First-principles data

[rev-vdW-DF2] Ir3Se4 (space group R-3m): ρ_calc = 10.55 g/cm³, average nearest-neighbor distance = 2.432 Å, length of lattice vector a = 3.688 Å, length of lattice vector c = 35.77 Å, Ir-site bond length averaged over the 6 nearest neighbours = 2.575 Å
[HSE06] SrMg2P2O8 (space group R3m): ρ_calc = 3.727 g/cm³, average nearest-neighbor distance = 1.658 Å, length of lattice vector a = 5.236 Å, length of lattice vector c = 18.36 Å, P-site bond length averaged over the 4 nearest neighbours = 1.532 Å
[r2SCAN] Mg3S2Se (space group P63mc): ρ_calc = 2.519 g/cm³, average nearest-neighbor distance = 2.467 Å, length of lattice vector a = 4.085 Å, length of lattice vector c = 19.70 Å, Mg-site bond length averaged over the 4 nearest neighbours = 2.490 Å
[r2SCAN] SnPb4SeTe4 (space group I4/mmm): ρ_calc = 7.620 g/cm³, average nearest-neighbor distance = 3.156 Å, length of lattice vector a = 4.565 Å, length of lattice vector c = 32.15 Å, Pb-site bond length averaged over the 6 nearest neighbours = 3.229 Å
[r2SCAN] Fe2TeS6 (space group P42/mnm): ρ_calc = 4.063 g/cm³, average nearest-neighbor distance = 2.278 Å, length of lattice vector a = 5.698 Å, length of lattice vector c = 10.87 Å, S-site bond length averaged over the 3 nearest neighbours = 2.414 Å
[PBEsol] Rh7Zn (space group Fm-3m): ρ_calc = 12.12 g/cm³, average nearest-neighbor distance = 2.670 Å, length of lattice vector a = 7.552 Å, Zn-site bond length averaged over the 12 nearest neighbours = 2.670 Å
[r2SCAN] TaVSi3C5 (space group P3m1): ρ_calc = 5.519 g/cm³, average nearest-neighbor distance = 1.919 Å, length of lattice vector a = 3.154 Å, length of lattice vector c = 13.14 Å, V-site bond length averaged over the 4 nearest neighbours = 1.945 Å
[r2SCAN] PbGa2Te4 (space group Cccm): ρ_calc = 6.205 g/cm³, average nearest-neighbor distance = 2.749 Å, length of lattice vector a = 6.772 Å, unit-cell edge length b = 11.62 Å, length of lattice vector c = 11.66 Å, Pb-site bond length averaged over the 8 nearest neighbours = 3.455 Å
[PBEsol] Mg3Sn2Se2Te3 (space group C2/m): ρ_calc = 5.439 g/cm³, average nearest-neighbor distance = 2.863 Å, length of lattice vector a = 13.87 Å, unit-cell edge length b = 4.197 Å, length of lattice vector c = 10.32 Å, angle β between the conventional lattice vectors a and c = 120.1 deg
[r2SCAN+D3(BJ)] C9H3F2NO2S (space group C2/c): ρ_calc = 1.812 g/cm³, average nearest-neighbor distance = 1.275 Å, length of lattice vector a = 17.61 Å, unit-cell edge length b = 5.684 Å, length of lattice vector c = 17.73 Å, angle β between the conventional lattice vectors a and c = 110.2 deg
[r2SCAN] MgIn2AlSn2 (space group Ibam): ρ_calc = 5.718 g/cm³, average nearest-neighbor distance = 2.930 Å, length of lattice vector a = 6.549 Å, unit-cell edge length b = 14.11 Å, length of lattice vector c = 6.518 Å, Al-site bond length averaged over the 12 nearest neighbours = 3.131 Å
[PBEsol] CoNi4Ru3 (space group Cmm2): ρ_calc = 10.73 g/cm³, average nearest-neighbor distance = 2.478 Å, length of lattice vector a = 5.110 Å, unit-cell edge length b = 7.166 Å, length of lattice vector c = 5.044 Å, Ru-site bond length averaged over the 12 nearest neighbours = 2.544 Å
[r2SCAN] AuPAs (space group P213): ρ_calc = 8.804 g/cm³, average nearest-neighbor distance = 2.381 Å, length of lattice vector a = 6.114 Å, P-site bond length averaged over the 4 nearest neighbours = 2.466 Å
[PBEsol] Hf5Fe4Ge (space group P4/mmm): ρ_calc = 12.71 g/cm³, average nearest-neighbor distance = 2.697 Å, length of lattice vector a = 3.042 Å, length of lattice vector c = 16.78 Å, Ge-site bond length averaged over the 14 nearest neighbours = 3.107 Å
[r2SCAN] Ti5Ga3 (space group Cmmm): ρ_calc = 5.872 g/cm³, average nearest-neighbor distance = 2.687 Å, length of lattice vector c = 4.497 Å, Ga-site bond length averaged over the 12 nearest neighbours = 2.869 Å
[r2SCAN] AgCuS2 (space group P21/c): ρ_calc = 5.446 g/cm³, average nearest-neighbor distance = 2.303 Å, length of lattice vector a = 5.965 Å, length of lattice vector c = 6.025 Å, angle β between the conventional lattice vectors a and c = 105.4 deg, S-site bond length averaged over the 3 nearest neighbours = 2.348 Å
[r2SCAN] Mo6SnGa (space group P4/mmm): ρ_calc = 9.944 g/cm³, average nearest-neighbor distance = 2.732 Å, length of lattice vector a = 4.350 Å, length of lattice vector c = 6.744 Å, Ga-site bond length averaged over the 8 nearest neighbours = 2.712 Å
[HSE06] Ba5Sb2OTe (space group P4/mmm): ρ_calc = 5.147 g/cm³, average nearest-neighbor distance = 3.141 Å, length of lattice vector a = 5.204 Å, length of lattice vector c = 12.79 Å, Te-site bond length averaged over the 2 nearest neighbours = 3.346 Å
[r2SCAN] LaPtGe (space group P63/mmc): ρ_calc = 9.787 g/cm³, average nearest-neighbor distance = 2.761 Å, length of lattice vector a = 4.332 Å, length of lattice vector c = 8.490 Å, Pt-site bond length averaged over the 3 nearest neighbours = 2.501 Å
[HSE06] SrSc2S4 (space group I422): ρ_calc = 2.748 g/cm³, average nearest-neighbor distance = 2.561 Å, length of lattice vector a = 7.502 Å, length of lattice vector c = 6.565 Å, Sc-site bond length averaged over the 4 nearest neighbours = 2.450 Å
[PBEsol] Li2AuSb (space group F-43m), +0.75% uniaxial strain along [110]: ρ_calc = 7.999 g/cm³, average nearest-neighbor distance = 2.815 Å, minimum distance from Au to its nearest neighbors = 2.815 Å, largest Au–ligand distance in the first coordination shell = 2.826 Å, average strain perpendicular to the loading direction = -0.269 %
[r2SCAN] A15 Nb3In, +1% biaxial strain in the (001) plane: ρ_calc = 8.656 g/cm³, average nearest-neighbor distance = 2.715 Å, minimum distance from In to its nearest neighbors = 2.960 Å, largest In–ligand distance in the first coordination shell = 2.987 Å, strain along the (001) plane normal = -0.983 %
[r2SCAN+rVV10] HfSeTe (space group P3m1): ρ_calc = 7.598 g/cm³, average nearest-neighbor distance = 2.740 Å, length of lattice vector a = 3.863 Å, length of lattice vector c = 6.511 Å, Hf-site bond length averaged over the 6 nearest neighbours = 2.776 Å
[PBEsol] RhNi7 (space group Fm-3m), -2.4% biaxial strain in the (001) plane: ρ_calc = 10.01 g/cm³, average nearest-neighbor distance = 2.428 Å, minimum distance from Rh to its nearest neighbors = 2.428 Å, largest Rh–ligand distance in the first coordination shell = 2.493 Å, strain along the (001) plane normal = 2.754 %